Simulation summary

According to DD-r2SCANH, orthorhombic silicon disulfide has a minimum direct energy gap less the fundamental gap with the dielectric-dependent hybrid DD-r²SCANH of 0.37 eV.
According to PET-MAD corrected by r2SCAN, by classical dynamics, Ba$_{2}$PtH$_{6}$ [#64] has an Arrhenius activation energy of hydrogen diffusivity with 2% of hydrogen sites unoccupied from MD simulations using a DFT-corrected machine-learning potential of 0.26 eV.